Calculations on SnSb2S2Te2 (R3m, no. 160) with rVV10 yield an arithmetic mean of the Voigt and Reuss shear moduli of 20.36 GPa, a Young's modulus E in the Hill approximation of 51.85 GPa, a second-order elastic constant C11 of 80.18 GPa, a second-order elastic constant C12 of 25.97 GPa, a second-order elastic constant C13 of 26.04 GPa and a second-order elastic constant C33 of 42.53 GPa.
With PET-OMat-S (machine-learned potential), we obtain for zinc blende BeTe (-2.25% strain along [110], no Poisson relaxation) an E_strain of 4.459 meV/atom and a uniaxial stress (tension positive) of -2.796 GPa.
Calculations on IrPdCuGa (F-43m, no. 216) (at 2.5 gigapascals) with optB88-vdW yield a lowest zone-centre optic mode frequency (negative when imaginary) of 140.5 1/cm.
With vdW-DF-cx, we obtain for BaMnSnSb (Cmcm) (remark: doubtful: it includes the strain energy of another functional's geometry) a heat of formation of -0.37 eV atom⁻¹.
With DFT (LDA), we obtain for Ga2SbTe2Se2 (Cm, no. 8) a mean density of states in a window of roughly ±0.4 eV centred on EF of 0.437 states/eV per atom and a maximum phonon frequency at Γ (simulation cell) of 256.9 1/cm.
With DFT (PBEsol), we obtain for SnSiGe2 (P-4m2, no. 115) a mean density of states in a window of roughly ±0.4 eV centred on EF of 0.059 states/eV per atom, a maximum phonon frequency at Γ (simulation cell) of 366.9 1/cm and an alloy formation enthalpy from the F-43m parent compounds SiGe and SnGe of 43.21 meV/atom.
Calculations on Al4SbBi3 (P-43m, no. 215) with AM05 yield a bulk modulus B of 44 GPa.
Calculations on WGe2 (P6222, no. 180) with LAK yield a calculated band gap of 0.00 eV.